Simulation summary

When O-vacancy defect near the interface between SiO2 and GaN(1-100) (interface 2, 4.3 Å into a-SiO2, site CN = 2 (Si), εF at VBM of GaN, μ set by the O2 molecule) is calculated with r²SCAN (remark: one site in one model; not converged with the cell's size; not checked against measurements), the formation energy (charge +2) is 1.86 eV.